| Crystal | Symmetry | Case | Functional | Remark | Work function φ [eV] |
|---|---|---|---|---|---|
| radium silicide Ra₂Si | Fm3̄m | (110) facet, film 11.4 angstroms in thickness | PBEsol | - | 2.45 |
| Ta-Nb-Cr-Ru compound TaNbCrRu | P4mm | (110) facet, film 8.7 angstroms in thickness | r2SCAN | doubtful: the cells may be in different spin or electronic states, so their differences needn't come from the stated change | 4.59 |